First-principles data

At the PBEsol level, La₂NiP [Pnma, no. 62] shows a ΔEf of -0.94 eV per atom.

At the SevenNet-l3i5 (machine-learned potential) level, Fe₂Cu₃Ge [P6₃/mmc, no. 194] shows a ΔEf of 0.12 eV per atom.

According to PBEsol, Ga6As3Sb2Bi [C2/m] has a ΔEf of -0.01 eV per atom.

At the TM level, Mg8Ag6AlIn [I4/mmm] (remark: doubtful: it includes the strain energy of another functional's geometry) shows a ΔEf of -0.12 eV per atom.

At the N12 level, La₄Zn₄InSn₃ [Pm, no. 6] (remark: doubtful: it includes the strain energy of another functional's geometry) shows a ΔEf of -0.60 eV per atom.

At the PBEsol level, SrLa₃Te₄ [Cmmm, no. 65] shows a ΔEf of -1.61 eV per atom.

According to SOGGA11, Ni₃Zn₃Ga₂ [Pmmm, no. 47] has a ΔEf of -0.21 eV per atom.

At the rMS-RPBEl level, ScRuAl₅ [P4/mmm, no. 123] shows a ΔEf of -0.50 eV per atom.